Simulation summary

Q: What does r2SCAN+rVV10 give for a neutral vacant Zr site in ScZr2InN in P4/mmm, no. 123 (30-atom cell, from the pure elements)?
A: The formation energy E_f is 1.43 eV.

Task: estimate the DFT-HSE06 result for a neutral vacant Mg site (next to 10 Mg and 2 Ni) in Mg5Ni in P-62m, no. 189 (36-atom cell, Ni-rich) (remark: doubtful: it includes the strain energy of another functional's geometry).
Answer: formation energy E_f 0.51 eV

Task: estimate the DFT-HSE06 result for a neutral vacant Cu site in Ba2CuN2 in I4/mmm, no. 139 (25-atom cell, from the pure elements) (remark: doubtful: it includes the strain energy of another functional's geometry).
Answer: formation energy E_f 3.15 eV

Q: What does MACE-MPA-0 (machine-learned potential) give for a neutral Fe antisite on the vanadium site (site 1 of 2) in V2FeGa in Ama2, no. 40 (32-atom cell, from the pure elements)?
A: The formation energy E_f is 0.19 eV.

Q: What does DFT (LDA) give for a neutral H interstitial in SnMoTe4 in P-6m2, no. 187 (24-atom cell, from the pure elements) (remark: doubtful: it includes the strain energy of another functional's geometry)?
A: The formation energy E_f is 0.31 eV.

Task: estimate the DFT-HSE06 result for a neutral vacant Zn site (8-fold site) in Ca2Pt4Zn3Sn in P-4m2, no. 115 (30-atom cell, from the pure elements) (remark: doubtful: it includes the strain energy of another functional's geometry).
Answer: formation energy E_f 1.28 eV

Q: What does PET-OMAD-S+D3(BJ) (machine-learned potential) give for a neutral vacant N site (next to 3 Ga and 1 In) in ordered In0.5Ga0.5N in R3m, no. 160 (28-atom cell, from the pure elements)?
A: The formation energy E_f is 2.16 eV.

Task: estimate the DFT-r2SCAN result for a neutral vacant S site in Zr4InC2S in P-6m2, no. 187 (32-atom cell, from the pure elements).
Answer: formation energy E_f 4.55 eV

Q: What does DFT-PBEsol give for a neutral H interstitial in Mg4AlSn in P4/mmm (24-atom cell, from the pure elements)?
A: The formation energy E_f is -0.01 eV.

Q: What does DFT-PBEsol give for a neutral vacant Se site (3-fold site) in Cr4SbSe8 in R-3m, no. 166 (26-atom cell, from the pure elements)?
A: The formation energy E_f is 1.37 eV.

Q: What does DFT-HSE06 give for a neutral vacant Se site in CuAl2Se4 in P-42m, no. 111 (28-atom cell, from the pure elements) (remark: doubtful: it includes the strain energy of another functional's geometry)?
A: The formation energy E_f is 0.92 eV.

Q: What does DFT-HSE06 give for a neutral Cd-on-Zn antisite in BeCdZnTe3 in P3m1 (24-atom cell, from the pure elements)?
A: The formation energy E_f is 0.22 eV.

Task: estimate the r2SCAN+D3(BJ) result for a neutral Te interstitial in LaAuSTe in Pbcm, no. 57 (32-atom cell, from the pure elements).
Answer: formation energy E_f 2.46 eV

Task: estimate the r2SCAN+D4 result for a neutral Au antisite on the As site in Cs3K2AuAs2 in R-3m, no. 166 (32-atom cell, from the pure elements).
Answer: formation energy E_f 2.18 eV

Q: What does PET-OMat-S (machine-learned potential) give for a neutral vacant Ni site in Ti2Ni in I4/mcm, no. 140 (24-atom cell, Ni-rich)?
A: The formation energy E_f is 1.93 eV.

Task: estimate the PET-OMat-S (machine-learned potential) result for a neutral Ga antisite on the In site in ordered In0.4Ga0.6N in Imm2, no. 44 (30-atom cell, from the pure elements).
Answer: formation energy E_f -1.03 eV

Q: What does DFT-HSE06 give for a neutral Nb antisite on the Se site (site 2 of 3) in a sheet of Nb2Mo3S7Se3 (30-atom cell, from the pure elements) (remark: doubtful: it includes the strain energy of another functional's geometry)?
A: The formation energy E_f is 3.14 eV.

Task: estimate the DFT (LDA) result for a neutral Al antisite on the Sc site (site 3 of 3) in Sc3InAl2N6 in Cm, no. 8 (36-atom cell, from the pure elements) (remark: doubtful: it includes the strain energy of another functional's geometry).
Answer: formation energy E_f 2.27 eV

Q: What does DFT-r2SCAN give for a neutral vacant W site (5-fold site) in W2CrTeO12 in P1, no. 1 (32-atom cell, from the pure elements)?
A: The formation energy E_f is 17.65 eV.

Q: What does DFT-PBEsol give for a neutral vacant P site (site 3 of 4) in In2Ga5P4As3 in Cm, no. 8 (28-atom cell, from the pure elements)?
A: The formation energy E_f is 3.37 eV.

Q: What does DFT-PBEsol give for a neutral Ti antisite on the Rh site in TiRhCu4 in F-43m, no. 216 (24-atom cell, from the pure elements)?
A: The formation energy E_f is 0.70 eV.

Task: estimate the DFT-PBEsol result for a neutral vacant Rh site (site 3 of 5) in ScZr3Rh12 in P4/mmm, no. 123 (32-atom cell, from the pure elements).
Answer: formation energy E_f 2.34 eV

Q: What does DFT-r2SCAN give for a neutral vacant Li site in LiGaMn2O6 in R3, no. 146 (40-atom cell, from the pure elements)?
A: The formation energy E_f is 5.36 eV.

Task: estimate the DFT-HSE06 result for a neutral Zn-on-Ag antisite (14-fold site) in RhAg3Zn4 in P4/mmm (32-atom cell, from the pure elements) (remark: doubtful: it includes the strain energy of another functional's geometry).
Answer: formation energy E_f 0.04 eV